Calculated properties

formula, symmetry, functional, remark, surface energy [J/m2]
Rb2PdP2(130) surface, Cmcm, DFT (r2SCAN), may be polar, 0.42